First-principles data

[r2SCAN meta-GGA] marcasite-type NiSe2, (100) slab, 9.7 Å film: average DOS within approximately ±0.2 eV of the Fermi level = 0.743 states/eV per atom
[r²SCAN+SOC] C5 Hf1 Zr5 [P-1]: average DOS within approximately ±0.4 eV of the Fermi level = 0.298 states/eV per atom
[r2SCAN meta-GGA] kesterite Cu2ZnSnS4, Ga at the Cu position (Ga_{Cu}) (site 1 of 2), 1 in 10: substitutional energy = 1.24 eV
[DFT-LDA] Ge3 Ni1 Pt2 Ti2 Zr1 [Cm] (remark: doubtful: it includes the strain energy of another functional's geometry): ΔE_mix vs. Imm2 Ti3Pt2NiGe3 and Imm2 Zr3Pt2NiGe3 = 14.90 meV atom⁻¹
[optB88-vdW] F2 O3 Te2 [P-1], 2D slab, 2 layers: calculated E_g = 3.63 eV
[DFT (PBEsol)] Ag1 La2 Mg4 Pt1 [Amm2], (110) slab, 5.8 Å film: average DOS within approximately ±0.2 eV of the Fermi level = 0.835 states/eV per atom
[SOGGA] Li5 P1 S1 [P4/mmm], Ge at the P position (Ge_{P}), 1 in 8 (remark: doubtful): calculated maximum gap around the Fermi energy = 0.886 eV
[HSE06 hybrid DFT] Pd1 V1 [Pnma], (110) slab, 7.9 Å film: work function Φ = 4.14 eV
[DFT-LDA] As5 I1 Te7 [P1], neutral I-on-Te antisite defect (I_{Te}) (site 3 of 7), 26-atom cell (remark: doubtful): net spin magnetization integrated over the cell = 0.000 Bohr magnetons, maximum spin magnetic moment on a single atom = 0.000 Bohr magnetons
[DFT (PBEsol)] Ge3 Si1 Sn6 [Imm2]: average DOS within approximately ±0.4 eV of the Fermi level = 0.138 states/eV per atom, isotropic shear modulus μ (Hill approximation) = 25.84 GPa, Young's modulus (Voigt–Reuss–Hill average) = 66.21 GPa, largest normal-mode wavenumber at the simulation cell's Brillouin-zone center = 321.2 cm^-1, ΔE_mix vs. Imma Sn3Si2 and Imma Sn3Ge2 = 2.757 meV atom⁻¹, Poisson's ratio (Voigt–Reuss–Hill average) = 0.281
[HSE06 hybrid DFT] HfCoAs [Pnma], (001) surface, 10.7 Å film: calculated E_g = 0.00 eV
[r²SCAN+D3(BJ)] S1 Se4 Te1 W3 [Cm]: avg. distance from Se to its 3 NNs = 2.533 angstrom, avg. distance from S to its 3 NNs = 2.408 angstrom
[r2SCAN meta-GGA] Ag4 Ge1 Sb3 Te8 [R-3m]: average DOS within approximately ±0.4 eV of the Fermi level = 0.263 states/eV per atom
[HSE06 hybrid DFT] Al4 Si1 [I4/m], (100) slab, 12.5 Å film: average DOS within approximately ±0.2 eV of the Fermi level = 0.328 states/eV per atom
[DFT (PBEsol)] La2 Lu1 O9 Y3 [P3m1], neutral vacant O site (Va_{O}) (site 8 of 9), 45-atom cell, from the pure elements: E_form = 6.64 eV
[r2SCAN meta-GGA] Mg2Zr2Zn [I4/mmm], (101) surface, 9.3 Å film: work function Φ = 3.39 eV
[DFT (PBEsol)] Mo3 Ru4 W1 [P-6m2], (11-20) slab, 6.9 Å film: work function Φ = 4.25 eV
[HSE06 hybrid DFT] Y3Te2S2 [C2/m], (001) surface, 7.2 Å film: work function Φ = 3.99 eV
[r2SCAN meta-GGA] Mo1 Pd1 Pt1, thin film exposing the (110) face, about 11 Å thick (on the ordered crystal's own axes), with Au for the outermost Pd: work function Φ = 5.26 eV
[r2SCAN meta-GGA] beta-Mn-type Mo3Al2C, (001) slab, 3.4 Å film: average DOS within approximately ±0.2 eV of the Fermi level = 0.761 states/eV per atom
[PET-OMat-S (machine-learned potential)] In3TeSeS2 [P-1]: average volume per atom = 26.1 A^3/atom
[HSEsol] Pb2 S2 Sn1 Te1 [P-3m1], (11-20) slab, 8.5 Å film: calculated minimum direct band gap = 1.742 eV
[DFT (PBEsol)] Nb5Si3 [P63/mcm], As substituting for Si, 1 in 12: average DOS within approximately ±0.4 eV of the Fermi level = 0.657 states/eV per atom
[r2SCAN meta-GGA] Ga1 Y3 Zn2 [P4/mmm], (110) slab, 7.5 Å film: surface energy σ = 1.14 J/m^2